Within r2SCAN+rVV10, Mn3SeS2 in Imm2 is found to have a total magnetic moment per atom of 0.00 Bohr magnetons per atom. Bi2Y2Te3 in R-3m was studied in r2SCAN+D4, where its calculated density equals 6.54 g/cm^3, its decomposition energy (negative if stable) equals 70 meV per atom and its density of states at the Fermi energy equals 0.23 per eV per atom.